Calculations on Sc on Si's site next to interstitial C in 4H-SiC [P63mc] (in its lowest form at each charge) with DD-r²SCAN (remark: not checked against measurements) yield a relaxation volume of the defect with charge 0 of 19.6 Å^3, a strain derivative of the formation energy in charge state 0 under tensile biaxial strain in the (001) plane of -737 meV/%, a strain derivative of the defect formation energy for uniaxial stress along [100] (tensile strain positive), charge state 0, minimum over defect orientations of -343 meV/% and a rate of change of the formation energy with uniaxial-stress tensile strain along [100], q = 0, highest value over orientations of -196 meV/%.